Calculated properties

We ran r2SCAN on r2SCAN+rVV10 geometries on an isolated slab with 12 metal-atom layers built from bulk ferroelectric Pca21 HfO2 in the (001) orientation (spontaneous polarization along c, positive termination takes up 1 OH⁻ and negative termination 1 H⁺, both per 26 Å²) (remark: not checked against measurements) and found that its surface energy γ (mean of both faces, relative to the crystal and free H2O at 0 K) is 1.38 J/m², its formation energy relative to monoclinic P21/c bulk and gas-phase H2O at 0 K is 249.5 meV per cation and its total energy of the corresponding bulk phase relative to the bulk m-phase (P21/c) is 61.7 meV per cation. When an isolated slab with 6 metal-atom layers built from bulk P21/c Hf0.5Zr0.5O2 in the (100) orientation (alternating Hf/Zr planes, under +3% in-plane biaxial strain, no adsorbates) is calculated with PBEsol on r2SCAN+rVV10 geometries (remark: not checked against measurements), the surface energy γ (mean of both faces, relative to the equally strained crystal) is 1.58 J/m², the relative energy (unstrained monoclinic P21/c bulk taken as zero) is 553.7 meV per cation, the E_rel of the parent bulk at equal strain (ref. unstrained bulk m-phase, P21/c) is 73.9 meV per cation and the absolute value of the vacuum-level discontinuity across the film is 0.00 eV. We ran LDA on r2SCAN+rVV10 geometries on a free-standing (111) film of 6 cation layers cut from polar orthorhombic (Pca21) ZrO2 (polar axis c, 1×2 cell, with 2 × (OH⁻ added on the positive face and H⁺ added on the negative face) per 92 Å² cell) (remark: not checked against measurements) and found that its surface energy γ (mean of both faces, relative to the crystal and free H2O at 0 K) is 1.09 J/m², its formation energy relative to monoclinic P21/c bulk and gas-phase H2O at 0 K is 300.5 meV per cation, its total energy of the corresponding bulk phase relative to the bulk m-phase (P21/c) is 40.1 meV per cation and its ΔE per surface charge pair added by H2O uptake, vs. the bare slab (negative if favorable) is -2.689 eV.